Calculated properties

crystal  functional  remark  result
monoclinic Bi₂Se₃O₁₀(100) on top of rock-salt HoN(100)  r²SCAN+rVV10  -  work of separation W_sep 1.18 J/m2; shortest nearest-neighbour distance across the interface 1.84 angstrom; interface dipole 2.50 eV
cubic Ta₃Al₂C(100) on top of monoclinic LaNbO₄(110)  r²SCAN+rVV10  this method failed a lab check: work of separation  work of separation W_sep 1.58 J/m2